Calculated properties

Crystal  Symmetry  System  Theory  Remark  Result
amorphous InGaZnO_x (In/Ga/Zn molar ratio 5/1/6)  -  O atom (neighbours Zn at 1.91 Å (which has 4 O), Zn at 1.95 Å (4 O), Zn at 1.96 Å (5 O), Zn at 2.34 Å (5 O)), defect-free, quenched sample 1, 1 eV broadening, energy scale calibrated to ZnO's measured peak  r²SCAN with half a core hole  not checked against measurements; a learned potential made the glass  O K-edge σ_abs at peak 1 of 2 1.16 Mb; O K-edge absorption cross section at the 2nd of 2 peaks 0.60 Mb
amorphous InGaZnO_x (In/Ga/Zn molar ratio 1/3/2)  -  O atom (neighbours Ga at 1.86 Å (which has 4 O), Zn at 1.94 Å (4 O), Zn at 1.94 Å (4 O), In at 2.40 Å (4 O); 3.03 Å from the defect) at an O vacancy (charge +1; the missing O was bonded to 2 In and 1 Ga; nearest metals In at 1.6 Å, In at 2.3 Å, Ga at 2.8 Å, Zn at 3.3 Å and Ga at 3.4 Å)  HSE06 on r²SCAN geometries  not checked against measurements; a learned potential made the glass; this form is never the stable one in HSE06  isotropic hyperfine interaction constant of the ¹⁷O nucleus -48.2 MHz; principal ¹⁷O hyperfine coupling constant of smallest magnitude -38.2 MHz; intermediate-magnitude ¹⁷O A-tensor principal component -38.3 MHz; largest-magnitude principal component of the oxygen-17 hyperfine interaction -68.1 MHz
gaseous [GaCl2Br]2  -  -  PBE0-D3(BJ)  -  electric dipole moment 0.02 D; highest occupied molecular orbital (HOMO) energy -8.97 eV; calculated E_LUMO − E_HOMO 6.73 eV; ZPE 21.1 kJ/mol; standard molar entropy S°_m(298 K) 507 J/(mol K); ω of the strongest IR band (harmonic) 307 cm⁻¹
Fd-3m Ge_(1−x)Tl_x with x = 1.56% (6.8×10²⁰ substitutional Tl atoms per cm³)  -  periodic array of neutral dopants, at the undoped r2SCAN lattice, no spin-orbit coupling, conduction band edge taken at L  HSE06 on r²SCAN geometries  not checked against measurements  Fermi energy below the valence band edge for jellium doping of the pure host to the same hole density 0.326 eV
gas-phase reaction V(NtBu)(OEt)3 → V(NtBu)(OEt)2 + OEt  -  -  PBE0-D3(BJ)  -  d(V-O) to the leaving ligand in the reactant 1.767 Å; total Mayer-Wiberg bond order to the leaving ligand 0.91; relaxed force constant of the dissociating bond 377 N/m; Bader charge of the leaving ligand in the reactant -0.53 e; vertical bond dissociation energy, electronic energy only 390 kJ/mol
sinoite (disilicon dinitride oxide)  -  Cu-on-Si substitution (CuSi), charge -2, spin 1/2, about C1 symmetry, nucleus: O with 1 Si at 1.57 Å and 1 Cu at 1.85 Å, 1.85 Å from the atom with the most spin  r²SCAN on HSE06 geometries  -  ¹⁷O NQCC -2.84 MHz; Voronoi spin population of the atom 0.070 electrons
one Cu atom on free-standing pristine monolayer 1H-NbS2  -  -  rev-vdW-DF2  the same calculation in r2SCAN+rVV10 missed its lab check  adsorption energy at the most stable site, relative to the isolated atom (positive = bound) 3.30 eV; transition-state energy relative to the isolated atom, for passage through the sheet -0.35 eV; most favourable site energy per Cu atom relative to bulk Cu 0.30 eV; E_f of the penetration transition state (μ_Cu = bulk Cu) 3.25 eV
ordered Hf0.5Zr0.5O2  Pc, monoclinic  H–H defect pair (H(i)–H(i)), polar orthorhombic phase, Hf and Zr in alternate (001) planes, charge -1, spin 1/2, about C1 symmetry, nucleus: Zr with 1 H at 2.10 Å and 7 O at 2.10 to 2.37 Å, with the most spin  PBEsol on HSE06 geometries  not checked against measurements; this charge is never the stable one  CQ(⁹¹Zr) 29.5 MHz
InAs (indium arsenide)  -  Ga-on-In substitution (GaIn), neutral, 1e20 defects/cm³  HSE06 (partly with r²SCAN force constants) + T-matrix and Boltzmann transport  the same calculation in r2SCAN missed its lab check  mean phonon-defect scattering rate at 0.5 THz (force-constant perturbation only) 0.0084 ns⁻¹; mean phonon-defect scattering rate at 1 THz (force-constant perturbation only) 0.25 ns⁻¹; mean phonon-defect scattering rate at 1.5 THz (force-constant perturbation only) 4.9 ns⁻¹; mean phonon-defect scattering rate at 2 THz (force-constant perturbation only) 16 ns⁻¹
gaseous InCl3(OH2)  -  name: aquatrichloroindium  ωB97M-V//ωB97X-D3(BJ)  not checked against measurements  vertical ionization potential 11.39 eV; adiabatic ionization energy 10.33 eV; EA_vert 0.44 eV; electron affinity (adiabatic, anion in loosely held pieces) 2.00 eV; vertical electron detachment energy of the weakly bound anionic fragment complex 3.85 eV
α-cristobalite SiO2(101) surface with 4.9 single silanol groups per nm²  -  intact adsorbed Mg(EtCp)2, coverage 0.61 per nm²  r²SCAN on r²SCAN+rVV10 geometries  -  change in the vacuum energy level from the adsorbate-free to the adsorbate-covered surface 0.17 eV
B-O bond-breaking reaction of water with the borosilicate glass model B(OH)2-OSi(OH)3 in aqueous solution (aided by NH3)  -  3 further explicit waters, etchant at 1 mol/L, associative path  LC-ωPBE-D3(BJ)/SMD//B3LYP-D4  this method missed its lab check; the change with temperature is unreliable  log₁₀(k_TST/s⁻¹) per bond (80 °C, [etchant] = 1 M) 4.8